Ca3Zn2P4 [C2/m] (at 600 K) was studied in r2SCAN, where its 50% quantile of the κ<sub>L</sub>-weighted phonon frequency distribution for a 100 nm grain size equals 75 cm^-1 and its 90% quantile of the κ<sub>L</sub>-weighted phonon frequency distribution for a 100 nm grain size equals 181 cm^-1.